Computed values

a free-standing (-111) film of 6 cation layers cut from monoclinic (P21/c) ZrO2 (with 2 H2O taken up on each face, doped with 1 Ti for Zr per 44 Å² cell, dopants in the second cation layer) was studied in one-shot HSE06 on r2SCAN+rVV10 orbitals and geometries (remark: not checked against measurements; sensitive to the arrangement of H; the k-mesh can miss a band edge), where its ionization potential (IP) at the face nearest the dopants equals 7.44 eV, its ionisation energy of the far face equals 7.25 eV, its electron affinity χ on the dopant side equals 2.31 eV, its electron affinity of the far surface equals 2.12 eV and its calculated electronic band gap (counting any surface states) equals 5.1 eV.

Ga-site Au in GaAs (total magnetization (μB): 2 for q = 0, 1 for q = -1) was studied in DD-r2SCAN (remark: the spin is unsure; from an extrapolated curve; such barriers missed their lab check, and real ones can be far lower), where its classical barrier to electron trapping by the defect in charge state 0, from configuration-coordinate curves equals 1.41 eV and its classical barrier to hole trapping by the defect in charge state -1, from configuration-coordinate curves equals 0.32 eV.

Er on Y's site in YAl3N4 [Cm] (an ordered alloy) was studied in r2SCAN with HSE06 band edges + a polaron self-interaction correction (remark: such peaks were too low in GaN), where its PL peak position for radiative electron capture by the +1 charge state equals 2.27 eV.

Within TASK on r2SCAN geometries, InGaZnO₄:V (R3m, 11.1% substitution on the Zn site, [V] = 1.4×10²¹ cm⁻³) (crystalline, Ga and Zn in distinct layers, ordered neutral dopants, lattice constants fixed at pristine r2SCAN values, SOC neglected) (remark: not checked against measurements) is found to have a total magnetization per dopant atom of 2.02 Bohr magnetons, a V magnetic moment of 2.00 Bohr magnetons and a magnetic moment on the nearest neighbors of V of -0.14 Bohr magnetons.

An O atom (bonded to 3 Ga; 2.81 Å from the defect) at an O vacancy holding one H (charge +1; as H on metal; the missing O was bonded to 3 Ga; nearest metals Ga at 1.5 Å, Ga at 1.9 Å, Ga at 3.4 Å, Ga at 3.6 Å and Ga at 3.6 Å) in amorphous InGaO_x (In/Ga = 1/5) was studied in LAK on r2SCAN geometries (remark: such values missed their lab check; a learned potential made the glass; includes a lasting rearrangement of the glass), where its oxygen-17 quadrupolar coupling C_Q equals 5.73 MHz.

an intermediate complex in the ligand exchange TiH₃Cl + BH₃ → TiH₄ + BH₂Cl in the gas phase (singlet state, after bond formation but before bond cleavage) was studied in r2SCAN-D4//ωB97X-D3(BJ) (remark: not checked against measurements), where its enthalpy minus the summed enthalpies of the isolated reactants, all at 298 K equals -90.5 kJ/mol.

Within transition-state theory with Eckart tunneling on r2SCAN-D4//ωB97X-D3(BJ), the gas-phase abstraction Mo((CH3)3CN)2(N(CH3)2)2 + CH3 → Mo((CH3)3CN)2(CH3NCH2)(N(CH3)2) + CH4 (remark: not checked against measurements) is found to have a log10 k at 100 °C (high-pressure limit, k in cm³ molecule⁻¹ s⁻¹) of -15.5, a log10 k at 200 °C (high-pressure limit, k in cm³ molecule⁻¹ s⁻¹) of -15.1, a log10 k at 300 °C (high-pressure limit, k in cm³ molecule⁻¹ s⁻¹) of -14.8 and a log10 k at 400 °C (high-pressure limit, k in cm³ molecule⁻¹ s⁻¹) of -14.6.

H transport along the Σ11 (113)/[1-10] symmetric tilt grain boundary in face-centred cubic Cu was studied in r2SCAN (remark: this method missed its lab check), where its interstitial H migration energy along [1-10] equals 0.29 eV and its interstitial H migration energy along [33-2] equals 0.34 eV.

Within RPBE on rescaled r2SCAN geometries, a self-supporting film (orientation (001), thickness 0.66 nm) of Al₃Hf [I4/mmm] (D0_22, 3-layer slab with Al termination on both sides) is found to have a density of states at the Fermi level of 0.492 states/(eV atom).

Within transition-state theory with Eckart tunneling on CCSD(T)//ωB97X-D3(BJ), the gas-phase ligand-exchange reaction SnH₂Cl₂ + BH₃ → SnH₃Cl + BH₂Cl (remark: not checked against measurements; overstated, as the saddle lies below the reactants; its basis overbinds saddles with such heavy atoms, so the barrier is probably too low) is found to have a log10 k at 100 °C (high-pressure limit, k in cm³ molecule⁻¹ s⁻¹) of -14.2, a log10 k at 200 °C (high-pressure limit, k in cm³ molecule⁻¹ s⁻¹) of -14.0, a log10 k at 300 °C (high-pressure limit, k in cm³ molecule⁻¹ s⁻¹) of -13.8 and a log10 k at 400 °C (high-pressure limit, k in cm³ molecule⁻¹ s⁻¹) of -13.7.

Within rev-vdW-DF2, CH₃C(CH₂)N adsorbed on Si-terminated CoSi₂(111) with 16.1 × 10¹⁴ atoms/cm² of predeposited Si (slab area 1.12 × 10⁻¹⁴ cm² per cell) (remark: this method missed its lab check on clean surfaces) is found to have a formation energy taking CH₄(g), NH₃(g) and H₂(g) as reference states of 2.55 eV and a change in E_ads with respect to the pristine surface (positive = less strongly bound) of 0.40 eV.

Na substituting for Ta in amorphous Ta₄N (site-averaged) was studied in PBEsol on r2SCAN geometries (remark: not checked against measurements; a learned potential made the glass; only 1 site gave a value; sites were chosen for an easy hop of the host's atom), where its binding energy with an adjacent tantalum vacancy, positive when binding is favorable equals -0.14 eV, its migration barrier into a neighboring Ta vacancy equals 0.20 eV and its activation energy offset from tantalum self-diffusion by vacancy hopping (migration energy difference minus vacancy binding energy) equals -1.13 eV.

Within r2SCAN on HSE06 geometries, the H–Nb complex (Hᵢ–Nb(Hf)) in monoclinic HfO₂ (charge -1, spin 1/2, about C1 symmetry, nucleus: Hf with 7 O at 2.07 to 2.26 Å, 3.5 Å from the atom with the most spin) is found to have a Voronoi spin population of the atom of 0.005 electrons.

Within rev-vdW-DF2, SiCl₄ on Ni-terminated δ-Ni₂Si(100) (b < a < c setting) with 7.6 O nm⁻² preadsorbed (slab area 1.05 × 10⁻¹⁴ cm² per cell) (remark: the surface itself rearranges; the layer rearranges into a lower form than its reference; may include a further rebuilding of the surface) is found to have a shortest Cl-Ni distance (adsorbate Cl, surface Ni) of 2.40 angstrom and a largest Cl-Si bond length inside the adsorbate of 2.08 angstrom.

The He interstitial in Ta [P4₂/mnm] (energetically preferred site, He with 4 neighboring Ta) was studied in r2SCAN, where its minimum He-Ta distance equals 1.97 angstrom and its shortest distance from He to any Ta site of the undistorted host lattice equals 1.79 angstrom.

N on O's site next to interstitial Li in alpha-quartz SiO2 [P3221] (in its lowest form at each charge) was studied in HSE06 (remark: the supercell may bias an open shell's anisotropy; not checked against measurements), where its formation energy relative to the unstrained crystal at -1.5% hydrostatic volume strain, charge +1, Fermi energy at the valence band edge equals 24 meV, its formation energy relative to the unstrained crystal at +1.5% hydrostatic volume strain, charge +1, Fermi energy at the valence band edge equals -18 meV, its E_form(ε_biax = -2%) − E_form(ε_biax = 0), (001) plane, q = +1, E_F = E_V equals 68 meV, its E_form(ε_biax = +2%) − E_form(ε_biax = 0), (001) plane, q = +1, E_F = E_V equals -35 meV, its E_form(ε = -1%) − E_form(ε = 0), uniaxial σ ∥ [100], q = +1, E_F = E_V, lowest-energy orientation equals 8 meV and its E_form(ε = +1%) − E_form(ε = 0), uniaxial σ ∥ [100], q = +1, E_F = E_V, lowest-energy orientation equals -12 meV.

Within optB88-vdW//rev-vdW-DF2, the reaction H2* → 2 H* on Al-terminated Al3Ta(110) precovered with 8.6 Cl per nm² (1.4 nm² cell) (remark: the same calculation in rev-vdW-DF2 missed its lab check on clean surfaces' barriers; the layer has a lower arrangement that the search missed; the surface itself rearranges; may include a further rebuilding of the surface; the saddle is mainly another motion than the bond's breaking) is found to have a transition-state energy relative to the gas-phase reactant of 0.74 eV.

Within PBEsol on HSE06 geometries, the Te–Bi complex (Te(Si)–Bi(Si)) in Si (charge 0, spin 1/2, about C3v symmetry, nucleus: Si with 4 Si at 2.35 to 2.36 Å, 3.87 Å from the atom with the most spin, mean of 3 alike) (remark: probably depends on the cell's size; the isotropic part lacks core polarization) is found to have a ²⁹Si a_iso of -4.74 MHz and an anisotropic ²⁹Si hyperfine constant b (A∥ = a + 2b) of -0.67 MHz.

Within rev-vdW-DF2, an ordered monolayer of the phosphonic acid C12H24F3O3P (R-PO(OH)2 → RPO3H* + H*, R = 12,12,12-trifluorododecyl, H* on a surface anion) on TiO₂(101) (anatase, clean surface) (3.88 molecules/nm², 3 per cell) (remark: protons moved, so the layer isn't quite the equation's product) is found to have a total number of gauche linkages in the tails of 0 per cell, a mean number of adsorbate–substrate bonds of 1.33 per molecule and an average O–Ti bond length (molecule–surface) of 2.09 angstrom.

Within r2SCAN with HSE06 band edges, vanadium (V, which isn't a vacancy) on In's site in InAl3As4 [P-43m] (an ordered alloy) (remark: a charge may not be stable; this method missed its lab check) is found to have a most positive thermodynamically stable charge state of 1 e.

electron attachment to an isolated TeH(NiPr₂) molecule with dissociation into neutral TeH and the NiPr₂⁻ anion was studied in r2SCAN-D4//ωB97X-D3(BJ) (remark: not checked against measurements), where its thermodynamic threshold (T = 0 K) equals 0.72 eV.

the first transition state in the aqueous cleavage of the Si-H bond of SiH(NH2)2-H (a cluster model of hydrogen-rich nitride or polysilazane) by HF2⁻ (3 further explicit waters, etchant at 1 mol/L, associative path; at this point: Si-F forms) was studied in B3LYP-D4/C-PCM, where its Si–H distance to the leaving group equals 1.470 angstrom, its magnitude of the imaginary wavenumber equals 95 cm^-1, its d(Si–F) of the forming bond equals 2.563 angstrom and its attack angle relative to the bond to the leaving group equals 75 °.

Within rev-vdW-DF2, an interstitial F atom beneath the Ru(10-10) surface (F: 1.4 at./nm², strongest-binding site ≤ 2.15 Å deep) (remark: this method missed its lab check on pure metals; a host atom moved far off its site) is found to have a F absorption energy relative to gas-phase HF − ½ H₂ (negative = exothermic) of 4.33 eV and an energy with respect to surface-adsorbed F of 5.02 eV.

Within ωB97M-V//ωB97X-D3(BJ), the gas-phase insertion TaH3Cp2 + SiCl2 → TaH2(SiHCl2)Cp2 (remark: this method missed its lab check on activation energies) is found to have an enthalpy of the singlet transition state relative to the separated reactants at 298 K of -47.4 kJ/mol.